DFT results

compound, symmetry, case, theory, remark, substitution energy [eV]
ScIn₂AlN₄, P2/m, "S_N defect (next to 2 Al, 3 In and 1 Sc), 1 in every 16 substituted", r²SCAN, -, 1.57
K₂Pb₂O₃, I2₁3, "Bi_Pb defect, 1 in every 8 substituted", MACE-MPA-0 (machine-learned potential), -, 0.09
CaZnIn5, P4/mmm, "Hg substituting for Zn, 1 in 4", HSE06, -, 0.11
Mg₅Zn₃, P6₃/mcm, "Sn_Zn defect, 1 in every 12 substituted", TM, doubtful: it includes the strain energy of another functional's geometry, -0.19
Sr₂PdCuAs₂, P6̄m2, "La_Sr defect, 1 in every 8 substituted", r²SCAN, "doubtful: the k-mesh, or the interpolation on it, may be too coarse", -0.76
Sr₃Ca₅, Cmmm, "Hf_Ca defect (site 2 of 3), 1 in every 20 substituted", HSE06, doubtful: it includes the strain energy of another functional's geometry, 2.78
Hg5Zn2Se7, P1, "Sb substituting for Se (site 2 of 4), 1 in 14", PBEsol, -, 1.44
chalcopyrite ZnGeP2, I-42d, "Ir substituting for Zn, 1 in 8", PET-OMat-S+D3(BJ) (machine-learned potential), -, 1.05
TaMoS₃Se, Cm, "I_S defect (site 1 of 3), 1 in every 18 substituted", HSE06+D3(BJ), doubtful: it includes the strain energy of another functional's geometry, 0.62
La₂Au₄Ga₃Al, C222, "Pd_Au defect (site 2 of 3), 1 in every 12 substituted", HSE06, -, -0.52
TaW2MoS8, Cm, "P substituting for S (site 1 of 8), 1 in 32", LDA, doubtful: it includes the strain energy of another functional's geometry, 1.99
Nb₂Pd, P4/nmm, "Ag_Pd defect, 1 in every 8 substituted", AM05, doubtful: it includes the strain energy of another functional's geometry, 1.00
δ-AuSn, P63/mmc, "Cd substituting for Au, 1 in 16", SevenNet-l3i5 (machine-learned potential), -, 0.45
Ga₈P₅As₃, P1, "Sb_As defect (site 3 of 3), 1 in every 6 substituted", PBEsol, -, 0.70
Sr₃ZnN, R3̄m, "Ni_Zn defect, 1 in every 7 substituted", r2SCAN+rVV10, -, 1.32
α-NaVO₃, C2/c, "N_O defect (2-fold site), 1 in every 24 substituted", r²SCAN, -, 5.00